Relaxed structures from a DFT study of interstitial C near the interface of SiO2 on 4H-SiC(1-100)

They can include metastable forms and reference structures, such as a clean host or a free molecule. Learned potentials proposed many of the starting structures, and made any amorphous part.

A periodic cell (C81H4O69Si112, charge -1, net moment 1 μB), relaxed in r2SCAN:
266
Lattice="12.3112 0 0 0 10.0772 0 -0.1149 0.7693 25.09" pbc="T T T"
Si 7.595 5.181 0.166
Si 4.502 5.284 0.198
C 1.434 7.181 0.222
C 4.564 7.183 0.201
H 3.005 10.019 0.171
Si 10.699 5.158 0.33
Si 1.444 5.293 0.292
C 10.666 7.048 0.309
C 7.604 7.095 0.266
Si 6.058 2.686 1.133
Si 2.991 2.787 1.119
C 6.049 4.57 1.052
C 9.113 4.567 1.141
Si 3.006 7.761 1.121
Si 9.148 7.782 1.133
Si 12.217 7.764 1.14
Si 9.149 2.722 1.232
Si 12.254 2.664 1.153
C 12.258 4.549 1.16
C 2.993 4.677 1.189
Si 6.073 7.755 1.171
C 3.002 9.633 1.2
C 6.128 9.645 1.179
C 12.189 9.647 1.184
C 9.155 9.678 1.166
Si 1.456 0.2 2.031
Si 4.553 0.205 2.023
C 1.487 2.094 2.027
C 4.512 2.104 2.011
Si 7.628 0.196 2.087
Si 10.683 0.198 2.088
C 7.599 2.092 2.069
C 10.707 2.095 2.077
Si 6.071 5.215 2.884
Si 9.141 5.23 2.91
Si 12.242 5.211 2.933
Si 3.002 5.255 2.946
C 3.002 7.143 2.924
C 6.076 7.113 2.935
C 9.149 7.128 2.916
C 12.231 7.112 2.919
Si 1.474 2.713 3.811
Si 4.531 2.712 3.798
Si 7.616 2.712 3.827
Si 10.706 2.715 3.833
C 1.468 4.603 3.84
C 4.543 4.6 3.81
C 7.611 4.601 3.808
C 10.69 4.603 3.815
Si 7.621 7.742 3.819
Si 10.696 7.741 3.813
Si 1.461 7.753 3.811
Si 4.541 7.755 3.814
C 1.458 9.642 3.818
C 4.552 9.645 3.814
C 10.696 9.63 3.849
C 7.632 9.631 3.85
Si 3.005 0.19 4.699
Si 6.086 0.192 4.708
Si 9.168 0.189 4.733
Si 12.241 0.191 4.718
C 3.002 2.085 4.703
C 6.076 2.086 4.693
C 9.165 2.087 4.72
C 12.244 2.089 4.713
Si 1.469 5.232 5.612
Si 4.552 5.23 5.586
Si 7.628 5.231 5.587
Si 10.705 5.233 5.591
C 1.472 7.127 5.604
C 4.552 7.127 5.597
C 7.639 7.124 5.598
C 10.709 7.124 5.598
Si 3.007 2.709 6.472
Si 6.092 2.708 6.459
Si 9.178 2.711 6.492
Si 12.244 2.712 6.485
C 3.017 4.6 6.498
C 6.088 4.597 6.468
C 9.175 4.6 6.484
C 12.236 4.602 6.499
Si 3.017 7.746 6.49
Si 6.1 7.749 6.478
Si 9.178 7.749 6.492
Si 12.244 7.748 6.496
C 3.011 9.636 6.484
C 6.1 9.636 6.484
C 9.184 9.637 6.508
C 12.248 9.636 6.498
C 4.555 2.082 7.33
C 1.463 2.085 7.364
C 7.633 2.084 7.355
C 10.72 2.093 7.401
Si 1.474 10.267 7.378
Si 4.557 10.263 7.356
Si 7.643 10.267 7.374
Si 10.723 10.271 7.4
Si 6.098 5.228 8.236
C 6.121 7.12 8.25
Si 3.027 5.226 8.284
Si 9.186 5.232 8.264
Si 12.238 5.23 8.282
C 3.034 7.121 8.278
C 9.191 7.126 8.271
C 12.249 7.123 8.287
Si 1.462 2.702 9.134
Si 4.569 2.707 9.084
Si 7.641 2.71 9.123
C 7.634 4.598 9.098
Si 4.599 7.735 9.148
C 4.574 9.62 9.126
C 7.661 9.636 9.149
Si 10.73 2.716 9.192
C 1.465 4.592 9.155
C 4.585 4.597 9.17
C 10.707 4.608 9.213
Si 1.489 7.747 9.159
Si 7.655 7.751 9.155
Si 10.712 7.752 9.188
C 1.479 9.634 9.161
C 10.739 9.642 9.184
C 3.028 2.051 9.92
C 6.089 2.073 9.96
C 9.175 2.08 10.024
Si 3.039 10.23 10.015
Si 6.11 10.265 9.999
C -0.035 2.102 10.122
Si -0.038 10.275 10.099
Si 9.2 10.275 10.054
Si 7.635 5.237 10.846
Si 1.469 5.239 10.924
C 1.504 7.13 10.938
C 4.652 7.115 10.937
C 7.67 7.135 10.94
Si 4.634 5.221 10.985
Si 10.709 5.259 11.021
C 10.703 7.153 10.997
Si 3.021 2.7 11.621
Si 6.057 2.678 11.713
C 3.02 4.591 11.749
Si 9.199 2.684 11.796
C 9.114 4.561 11.769
Si 3.098 7.701 11.782
Si -0.039 7.769 11.819
Si 6.166 7.802 11.842
C 3.066 9.571 11.797
C 6.13 9.675 11.766
C 9.216 9.696 11.847
Si -0.024 2.755 11.946
C 6.199 4.551 11.86
C -0.055 4.652 11.937
Si 9.168 7.818 11.878
C -0.018 9.63 11.901
C 4.507 2.091 12.582
C 7.593 2.114 12.63
C 1.607 2.046 12.676
C 10.721 2.089 12.726
Si 1.576 10.214 12.726
Si 4.585 10.278 12.656
Si 7.641 10.325 12.681
Si 10.763 10.292 12.81
O 8.7 4.939 13.14
O 3.266 6.936 13.24
O 12.234 7.11 13.319
Si 7.158 4.448 13.525
Si 2.988 5.34 13.459
O 6.386 7.496 13.469
O 8.977 7.558 13.507
Si 0.078 5.513 13.624
H 10.646 2.48 13.751
O 7.301 2.834 13.883
O 2.136 2.529 13.969
Si 3.784 2.78 14.125
H 4.626 9.823 14.059
O 1.561 5.247 14.198
O 1.798 9.697 14.25
O 7.61 9.714 14.195
O 4.022 4.41 14.308
Si 7.665 8.083 14.351
O 10.873 9.835 14.379
O 11.385 5.104 14.812
O 6.693 5.135 14.867
O 4.288 2.078 15.459
Si 1.851 8.986 15.714
O 2.864 7.712 15.832
O 7.697 7.796 15.937
Si 11.253 9.38 15.901
O 0.316 8.516 15.966
O 11.107 3.057 16.382
Si 11.391 4.654 16.37
Si 6.195 5.173 16.405
O 5.177 6.428 16.452
O 10.047 8.557 16.543
O 11.526 0.576 16.845
O 2.364 10.085 16.799
Si 4.279 2.844 16.891
Si 4.112 7.547 16.89
O 5.562 3.791 16.951
O 3.025 3.861 16.99
O 4.729 9.07 17.041
O 0.519 4.897 17.113
O 10.203 5.396 17.141
Si 8.601 8.312 17.231
O 7.525 5.236 17.268
Si 11.778 2.024 17.435
O 1.034 2.382 17.614
Si 3.701 10.156 17.746
Si 1.623 3.888 17.773
O 4.247 1.601 17.918
O 7.974 9.645 17.925
Si 8.876 5.509 18.064
O 3.52 7.142 18.336
O 8.766 7.122 18.349
O 11.16 2.267 18.899
O 8.968 4.374 19.224
O 3.4 9.615 19.233
O 1.966 4.253 19.304
O 9.9 9.827 19.487
Si 8.282 10.175 19.473
O 8.102 1.757 19.721
Si 3.772 8.072 19.672
O -0.025 8.351 20.012
O 5.308 7.969 20.064
Si 8.682 3.193 20.343
Si 11.43 2.221 20.501
O 7.376 9.312 20.48
Si 11.089 9.377 20.494
O 2.565 7.629 20.668
Si 1.359 4.398 20.796
O 11.796 0.704 20.938
O 0.658 5.858 20.88
O 0.291 3.207 20.997
Si 0.986 7.451 20.953
O 10.046 2.763 21.118
O 6.959 6.454 21.174
Si 6.493 8.078 21.332
O 7.851 4.005 21.497
O 10.296 8.616 21.634
O 2.537 4.176 21.92
Si 7.884 5.527 22.12
O 9.39 6.209 22.201
O 5.192 8.143 22.413
O 0.695 7.937 22.471
Si 9.497 7.78 22.725
C 7.743 8.291 22.877
O 2.907 9.078 23.245
Si 2.757 4.518 23.482
Si 1.375 8.813 23.631
Si 4.473 8.874 23.608
O 7.406 5.45 23.706
O 0.695 10.307 23.676
O 5.009 10.435 23.69
O 4.095 5.42 23.784
O 10.451 0.885 23.865
O 7.636 0.966 23.85
O 1.45 5.415 23.886
H 10.64 5.47 24.026
O 10.508 8.128 23.989
O 7.101 8.473 24.084
Si 6.153 1.082 24.549
Si 11.932 1.05 24.553
Si 9.046 1.249 24.59
O 2.835 3.266 24.564
O 5.906 2.694 24.762
O 12.174 2.668 24.766
O 9.077 2.868 24.819

A periodic cell (C81H4O69Si112, charge -1, net moment 1 μB), relaxed in r2SCAN:
266
Lattice="12.3112 0 0 0 10.0772 0 -0.1149 0.7693 25.09" pbc="T T T"
Si 4.505 5.288 0.239
Si 7.591 5.271 0.228
C 10.614 7.088 0.249
C 1.424 7.196 0.227
C 4.537 7.182 0.235
H 2.993 10.029 0.18
Si 10.673 5.188 0.293
Si 1.438 5.307 0.302
C 7.601 7.07 0.319
Si 6.048 2.692 1.124
Si 2.983 2.795 1.13
C 6.038 4.574 1.073
C 9.125 4.579 1.144
C 12.238 4.575 1.143
Si 6.133 7.741 1.112
Si 2.993 7.772 1.149
Si 9.063 7.75 1.117
Si 12.181 7.782 1.117
Si 9.139 2.737 1.224
Si 12.237 2.682 1.153
C 2.98 4.685 1.2
C 2.99 9.643 1.21
C 6.111 9.645 1.193
C 9.146 9.669 1.188
C 12.176 9.661 1.186
Si 1.441 0.213 2.037
Si 4.548 0.209 2.034
C 1.472 2.109 2.029
C 4.503 2.11 2.015
Si 7.619 0.203 2.09
Si 10.665 0.202 2.098
C 7.589 2.103 2.065
C 10.696 2.103 2.077
Si 6.066 5.238 2.887
Si 12.226 5.226 2.929
Si 9.142 5.252 2.909
C 6.059 7.132 2.934
C 9.164 7.143 2.939
C 12.215 7.127 2.904
C 2.99 7.154 2.94
Si 2.994 5.266 2.959
Si 1.463 2.727 3.816
Si 4.525 2.726 3.801
Si 7.608 2.728 3.823
Si 10.697 2.727 3.834
C 1.455 4.617 3.842
C 4.535 4.613 3.821
C 7.608 4.614 3.809
C 10.687 4.614 3.823
Si 7.615 7.747 3.811
Si 1.446 7.765 3.81
Si 4.542 7.766 3.816
Si 10.687 7.753 3.822
C 1.448 9.654 3.824
C 4.541 9.657 3.825
C 7.624 9.642 3.856
C 10.692 9.643 3.862
Si 2.998 0.202 4.703
Si 6.081 0.203 4.711
Si 9.159 0.2 4.736
Si 12.232 0.204 4.725
C 2.994 2.099 4.707
C 6.069 2.098 4.698
C 9.157 2.099 4.724
C 12.236 2.102 4.72
Si 1.461 5.244 5.615
Si 4.547 5.244 5.591
Si 7.624 5.245 5.585
Si 10.701 5.246 5.596
C 1.462 7.14 5.609
C 4.546 7.139 5.607
C 7.633 7.136 5.604
C 10.71 7.136 5.613
Si 3.002 2.722 6.476
Si 6.087 2.721 6.461
Si 9.171 2.724 6.494
Si 12.238 2.725 6.489
C 3.01 4.612 6.504
C 6.085 4.609 6.474
C 9.17 4.613 6.492
C 12.231 4.614 6.509
Si 3.012 7.758 6.492
Si 6.097 7.76 6.481
Si 9.172 7.76 6.495
Si 12.239 7.76 6.505
C 3.004 9.648 6.492
C 6.095 9.649 6.493
C 9.177 9.649 6.516
C 12.243 9.649 6.508
C 4.551 2.095 7.338
C 1.458 2.097 7.372
C 7.628 2.097 7.365
C 10.714 2.105 7.409
Si 1.468 10.279 7.383
Si 4.553 10.275 7.36
Si 7.637 10.279 7.38
Si 10.716 10.283 7.405
Si 6.096 5.24 8.239
Si 3.024 5.239 8.288
Si 9.182 5.245 8.269
Si 12.234 5.242 8.288
C 3.03 7.134 8.287
C 6.12 7.133 8.259
C 9.186 7.138 8.283
C 12.246 7.136 8.3
Si 1.46 2.713 9.138
Si 4.566 2.719 9.089
Si 7.637 2.723 9.13
C 7.63 4.612 9.112
C 4.571 9.632 9.136
Si 10.725 2.729 9.195
C 1.463 4.603 9.162
C 4.584 4.609 9.178
C 10.703 4.621 9.223
Si 4.599 7.748 9.152
Si 1.486 7.758 9.164
Si 7.652 7.763 9.167
Si 10.707 7.764 9.196
C 1.475 9.645 9.17
C 7.657 9.649 9.162
C 10.734 9.654 9.194
C 3.026 2.061 9.928
C 6.085 2.086 9.975
C 9.171 2.093 10.035
Si 3.036 10.242 10.019
Si 6.106 10.277 10.009
C -0.039 2.114 10.127
Si -0.042 10.287 10.101
Si 9.196 10.288 10.063
Si 1.471 5.249 10.925
Si 7.634 5.25 10.858
C 1.504 7.14 10.946
C 4.657 7.129 10.943
Si 4.636 5.235 10.989
Si 10.707 5.273 11.027
C 7.669 7.148 10.962
C 10.699 7.167 11.012
Si 3.022 2.711 11.625
Si 6.053 2.693 11.726
Si 9.196 2.699 11.803
C 3.023 4.598 11.752
C 9.113 4.575 11.782
Si 3.099 7.71 11.78
Si -0.04 7.779 11.825
C 3.062 9.581 11.807
C 6.128 9.687 11.782
Si -0.028 2.769 11.944
C 6.196 4.568 11.882
C -0.055 4.664 11.939
Si 6.166 7.814 11.864
Si 9.166 7.831 11.899
C -0.022 9.642 11.908
C 9.213 9.709 11.863
C 4.503 2.101 12.6
C 7.591 2.131 12.643
C 1.603 2.065 12.675
C 10.72 2.104 12.733
Si 1.57 10.237 12.719
Si 4.581 10.288 12.664
Si 7.639 10.343 12.692
Si 10.763 10.308 12.814
O 8.702 4.959 13.156
O 3.284 6.93 13.227
O 12.237 7.119 13.329
Si 7.163 4.464 13.544
Si 2.996 5.34 13.455
O 6.39 7.518 13.504
O 8.977 7.584 13.54
Si 0.089 5.52 13.618
H 10.648 2.498 13.757
O 7.305 2.849 13.9
O 2.123 2.543 13.976
Si 3.771 2.782 14.141
H 4.618 9.831 14.068
O 1.57 5.261 14.201
O 7.608 9.746 14.215
O 4.017 4.41 14.331
O 1.779 9.764 14.263
Si 7.669 8.118 14.381
O 10.881 9.855 14.391
O 11.406 5.091 14.812
O 6.73 5.133 14.919
O 4.244 2.056 15.481
O 2.905 7.725 15.665
Si 1.858 8.978 15.676
Si 11.29 9.405 15.9
O 7.708 7.872 15.989
O 0.33 8.499 15.952
O 11.145 3.078 16.444
Si 11.436 4.672 16.372
Si 6.225 5.104 16.453
O 5.145 6.317 16.537
O 10.072 8.627 16.583
O 11.632 0.6 16.829
Si 4.047 7.458 16.801
O 2.388 9.997 16.836
Si 4.319 2.774 16.929
O 5.645 3.679 16.963
O 3.133 3.865 17.095
O 0.578 4.921 17.094
O 10.237 5.433 17.12
O 4.737 8.93 17.089
O 7.539 5.226 17.349
Si 8.638 8.358 17.276
Si 11.874 2.039 17.448
O 1.129 2.418 17.599
Si 1.685 3.936 17.789
Si 3.727 10.045 17.774
O 4.278 1.492 17.934
Si 8.932 5.54 18.071
O 3.174 7.068 18.121
O 8.069 9.668 18.088
O 8.803 7.146 18.367
O 11.318 2.261 18.942
O 1.961 4.353 19.321
O 9.11 4.473 19.283
O 3.43 9.434 19.257
O 10.221 9.889 19.373
Si 3.483 7.819 19.524
Si 8.638 10.291 19.517
O 8.375 1.855 19.674
O 0.208 8.352 19.894
O 4.914 7.265 19.976
Si 8.892 3.27 20.382
Si 11.342 9.359 20.411
Si 11.597 2.194 20.541
O 6.68 8.883 20.622
O 2.482 7.386 20.681
Si 1.399 4.414 20.836
C 7.924 9.313 20.922
O 11.952 0.674 20.987
O 0.51 5.779 20.96
Si 0.91 7.354 21.001
O 0.488 3.111 21.054
O 10.243 2.814 21.158
Si 5.91 7.56 21.195
O 6.796 6.244 21.376
O 10.641 8.382 21.448
O 8.03 3.99 21.565
O 2.611 4.272 21.921
O 8.316 8.964 22.193
Si 7.872 5.45 22.284
O 9.201 6.403 22.276
O 0.691 7.93 22.488
O 5.158 7.909 22.558
Si 9.579 7.957 22.556
O 2.904 9.067 23.202
Si 2.782 4.55 23.507
Si 1.373 8.819 23.647
Si 4.432 8.814 23.667
O 0.689 10.309 23.682
O 5.093 10.314 23.655
O 7.423 5.314 23.821
O 4.123 5.433 23.812
O 7.63 0.901 23.887
O 10.447 0.903 23.864
O 1.466 5.441 23.886
O 10.358 8.26 23.94
H 10.636 5.485 23.989
Si 6.15 1.051 24.572
Si 11.924 1.065 24.562
Si 9.038 1.226 24.621
O 2.832 3.282 24.565
O 5.877 2.663 24.755
O 12.173 2.682 24.763
O 9.056 2.85 24.821

A periodic cell (C81H4O69Si112), relaxed in r2SCAN:
266
Lattice="12.3112 0 0 0 10.0772 0 -0.1149 0.7693 25.09" pbc="T T T"
C 4.634 7.195 0.097
Si 7.669 5.163 0.209
Si 4.55 5.284 0.151
C 1.489 7.186 0.228
H 3.051 10.04 0.158
Si 1.496 5.299 0.301
C 7.76 7.08 0.255
Si 10.77 5.146 0.369
C 10.77 7.034 0.371
C 6.1 4.59 1.041
Si 6.11 2.699 1.128
Si 3.043 2.791 1.114
Si 3.075 7.77 1.09
Si 6.159 7.772 1.059
C 6.18 9.659 1.14
Si 0.001 2.658 1.163
Si 9.21 2.715 1.248
C 0.012 4.541 1.175
C 9.18 4.554 1.156
C 3.056 4.686 1.171
Si 9.245 7.768 1.192
Si 12.3 7.767 1.19
C 3.059 9.639 1.181
C 12.245 9.648 1.193
C 9.21 9.668 1.177
Si 1.516 0.202 2.033
Si 4.607 0.211 2.01
C 1.547 2.095 2.027
C 4.567 2.112 1.999
Si 7.675 0.198 2.08
Si 10.74 0.197 2.103
C 7.648 2.095 2.06
C 10.764 2.091 2.085
Si -0.009 5.211 2.95
Si 6.124 5.231 2.873
Si 9.2 5.229 2.93
Si 3.063 5.262 2.935
C -0.01 7.112 2.946
C 3.07 7.15 2.895
C 6.147 7.13 2.86
C 9.226 7.125 2.945
Si 1.53 2.716 3.813
Si 4.585 2.719 3.793
Si 7.664 2.716 3.825
Si 10.76 2.714 3.842
C 1.531 4.606 3.836
C 4.6 4.609 3.799
C 7.659 4.606 3.8
C 10.747 4.602 3.821
Si 7.673 7.748 3.805
Si 10.764 7.744 3.84
Si 1.533 7.756 3.815
Si 4.61 7.762 3.78
C 1.516 9.644 3.815
C 7.68 9.635 3.839
C 4.608 9.651 3.796
C 10.751 9.631 3.856
Si -0.014 0.194 4.721
Si 3.062 0.194 4.693
Si 6.136 0.196 4.702
Si 9.215 0.191 4.731
C -0.011 2.091 4.711
C 3.059 2.089 4.696
C 6.126 2.09 4.686
C 9.213 2.09 4.715
Si 1.522 5.235 5.612
Si 4.601 5.236 5.578
Si 7.671 5.235 5.584
Si 10.753 5.234 5.599
C 1.527 7.129 5.601
C 4.607 7.133 5.569
C 7.681 7.127 5.583
C 10.76 7.125 5.609
Si -0.02 2.715 6.484
Si 3.056 2.713 6.469
Si 6.136 2.712 6.456
Si 9.22 2.714 6.49
C -0.027 4.604 6.496
C 3.066 4.603 6.491
C 6.132 4.6 6.461
C 9.217 4.603 6.48
Si 3.071 7.75 6.48
Si -0.016 7.75 6.499
Si 6.145 7.753 6.467
Si 9.219 7.752 6.488
C -0.017 9.638 6.495
C 3.059 9.639 6.474
C 6.143 9.64 6.475
C 9.224 9.64 6.5
C 4.601 2.085 7.324
C 1.51 2.087 7.357
C 7.675 2.087 7.351
C 10.762 2.096 7.393
Si 1.52 10.27 7.373
Si 4.601 10.267 7.352
Si 7.682 10.271 7.369
Si 10.763 10.274 7.393
Si 6.134 5.231 8.231
C 6.157 7.123 8.238
Si -0.035 5.233 8.28
Si 3.067 5.229 8.279
Si 9.221 5.235 8.262
C -0.024 7.125 8.284
C 3.074 7.124 8.266
C 9.223 7.128 8.264
Si 1.5 2.704 9.127
Si 4.606 2.71 9.078
Si 7.676 2.713 9.121
C 1.503 4.594 9.148
C 7.668 4.601 9.095
Si 4.635 7.738 9.138
Si 7.687 7.754 9.148
C 4.608 9.621 9.119
C 7.692 9.639 9.142
Si 10.764 2.719 9.185
C 4.621 4.599 9.164
C 10.741 4.611 9.208
Si 1.526 7.749 9.152
Si 10.744 7.755 9.181
C 1.514 9.636 9.153
C 10.769 9.643 9.173
C 3.065 2.052 9.91
C 6.122 2.074 9.957
C 9.208 2.084 10.019
Si 3.072 10.232 10.008
Si 6.141 10.268 9.994
Si 9.229 10.278 10.046
C -0.003 2.104 10.107
Si -0.011 10.277 10.084
Si 7.66 5.239 10.843
Si 1.497 5.24 10.917
C 1.532 7.131 10.93
C 4.678 7.117 10.923
C 7.694 7.137 10.932
Si 4.661 5.223 10.979
Si 10.732 5.263 11.017
C 10.726 7.155 10.991
Si 3.049 2.703 11.608
Si 6.08 2.678 11.711
C 3.048 4.59 11.741
Si 9.222 2.688 11.793
C 9.135 4.565 11.772
Si 3.124 7.7 11.772
Si -0.016 7.769 11.809
Si 6.186 7.803 11.827
C 3.085 9.571 11.794
C 6.151 9.676 11.76
C 9.234 9.697 11.837
Si -0.003 2.76 11.926
C 6.221 4.552 11.855
C -0.032 4.655 11.927
Si 9.189 7.82 11.872
C -0.007 9.632 11.882
C 1.624 2.056 12.643
C 4.528 2.09 12.584
C 7.617 2.115 12.629
C 10.747 2.092 12.715
Si 1.58 10.23 12.688
Si 4.604 10.277 12.651
Si 7.661 10.326 12.675
Si 10.774 10.296 12.793
O 8.713 4.942 13.146
O 3.303 6.921 13.22
O -0.056 7.111 13.312
Si 3.006 5.332 13.449
Si 7.17 4.446 13.52
O 6.393 7.488 13.455
O 8.986 7.559 13.503
Si 0.096 5.512 13.614
H 10.677 2.483 13.741
O 2.134 2.53 13.943
O 7.321 2.833 13.882
Si 3.78 2.771 14.119
H 4.641 9.82 14.056
O 1.578 5.25 14.193
O 7.62 9.711 14.189
O 1.728 9.753 14.229
O 4.022 4.398 14.321
Si 7.665 8.08 14.333
O 10.833 9.834 14.366
O 11.392 5.096 14.797
O 6.672 5.118 14.865
O 4.22 2.053 15.472
O 2.806 7.743 15.67
Si 1.772 8.999 15.656
O 7.658 7.787 15.923
O 0.251 8.511 15.945
Si 11.197 9.391 15.889
O 11.05 3.065 16.402
Si 11.345 4.658 16.353
Si 6.114 5.146 16.378
O 5.068 6.383 16.424
O 9.974 8.62 16.575
O 11.501 0.582 16.83
Si 3.984 7.51 16.772
O 2.292 10.063 16.779
Si 4.215 2.809 16.904
O 5.5 3.761 16.946
O 4.643 9 17.037
O 2.965 3.825 17.057
O 0.458 4.902 17.128
O 10.123 5.402 17.085
Si 8.526 8.317 17.226
O 7.415 5.262 17.284
Si 11.705 2.021 17.452
O 0.948 2.395 17.699
Si 3.628 10.114 17.716
Si 1.55 3.898 17.814
O 4.198 1.545 17.921
O 7.818 9.618 17.938
Si 8.803 5.505 18.017
O 3.189 7.096 18.13
O 8.701 7.118 18.342
O 11.03 2.192 18.906
O 8.891 4.343 19.163
O 3.3 9.54 19.198
O 1.854 4.304 19.347
Si 3.456 7.941 19.492
Si 8.06 10.165 19.48
O 9.646 9.77 19.592
O 7.921 1.748 19.77
O 5.013 7.618 19.821
O 11.894 8.21 20.209
Si 8.571 3.209 20.313
O 7.044 9.275 20.429
Si 11.303 2.181 20.505
O 2.279 7.546 20.516
Si 10.806 9.361 20.642
Si 1.243 4.348 20.841
O 11.607 0.658 20.975
O 0.205 3.119 20.996
O 0.46 5.766 21.003
Si 0.749 7.364 21.01
Si 6.099 8.024 20.969
O 9.919 2.768 21.103
O 6.939 6.665 21.313
O 7.771 4.128 21.434
O 2.459 4.141 21.928
O 9.895 8.848 21.861
Si 7.84 5.597 22.143
O 9.332 6.309 22.245
O 5.033 8.299 22.162
O 0.663 7.917 22.517
Si 9.555 7.764 22.968
O 7.091 8.746 23.233
O 2.892 9.101 23.205
Si 2.758 4.505 23.476
Si 4.466 8.941 23.518
Si 1.374 8.815 23.641
O 4.117 5.403 23.741
O 7.409 5.475 23.722
O 0.712 10.312 23.664
O 5.029 10.483 23.656
O 10.488 0.884 23.881
O 7.68 0.999 23.868
O 1.476 5.427 23.891
C 7.923 8.167 23.915
H 10.684 5.495 24.049
O 10.741 8.102 24.039
Si 6.179 1.124 24.529
Si 11.971 1.053 24.566
Si 9.093 1.263 24.613
O 2.862 3.262 24.559
O 5.942 2.732 24.741
O -0.095 2.669 24.771
O 9.135 2.881 24.826
